First-principles data

| crystal | symmetry | method | bulk modulus B [GPa] |
|---|---|---|---|
| ordered Cd$_{0.5}$Hg$_{0.5}$S | P$\bar{4}$m2 | PBEsol | 61 |